First-principles data

Task: estimate the PBEsol on r²SCAN+rVV10 geometries result for a freestanding (111)-oriented Hf0.5Zr0.5O2 thin film 5 cation layers thick, cut from the ferroelectric orthorhombic Pca2_1 phase (polar axis [001], Hf planes alternating with Zr planes, O → 2 F substitution at a coverage of 1 per 45 Å² on each surface) (remark: not checked against measurements).
Answer: E_rel of the parent crystal (reference: bulk monoclinic P21/c) 55.2 meV per cation and vacuum level of the positively polarized surface relative to the negatively polarized surface -1.36 eV

Task: estimate the one-shot HSE06 on r²SCAN+rVV10 orbitals and geometries result for an unsupported 8-cation-layer HfO2 (110) slab cleaved from the cubic Fm-3m phase (surface loading of 3 H2O for every 36 Å² of each face) (remark: not checked against measurements).
Answer: E_rel of the parent crystal (reference: bulk monoclinic P21/c) 238.1 meV per cation